Simulation summary

r2SCAN predicts that the (10-11) surface of BiRu2O6 in P-31m has a surface energy of 0.83 J m-2.
r²SCAN+rVV10 predicts that SrO2 in I4/mmm (no spin) has a crystal density of 4.83 g/cm^3 and an atomization energy per atom of 4.71 eV/atom. In experiments on SrO2 (I4/mmm), the density is 4.78 g/cm³.
r2SCAN predicts that SrAl3 in P63/mmc has a signed spin polarisation of the current (majority +, minority −) of 0.00 %, an ωp,min over all directions of 3.87 eV, a ħω_p (largest principal component) of 4.22 eV, an electron mean free path–resistivity product λρ_0 of 18.9 10⁻¹⁶ Ω m², a resistivity × electron MFP, best axis of 18.8 10⁻¹⁶ Ω m² and a ρλ figure of merit along the least favorable axis of 18.9 10⁻¹⁶ Ω m².
r2SCAN predicts that Heusler Co2ZrSn has an E_f of -0.40 eV/atom.
r2SCAN gives a (01-15) slab of Sc8C3N in R-3m a surface energy of 1.42 J m-2.
Boltzmann equation in r²SCAN, with Mn's mass set to 24.3 gives MnAl2O4 spinel (temperature: 300, mass of: Mn, mass: 24.3) (remark: without scattering by spins) a b-axis lattice thermal conductivity at room temperature (BTE, r2SCAN) with the atomic mass of one element changed of 21.00 W m-1 K-1 and a κL along c at room temperature (r2SCAN BTE, mass of one atomic species changed) of 21.00 W m-1 K-1.
r2SCAN predicts that LuMn6AlGe5 in P6mm (remark: the magnetic order is undecided) has a net magnetization of 0.00 μB per atom.
PBEsol gives a (114) slab of KBaCu2Te4 in I4mm a surface energy of 0.36 J m-2.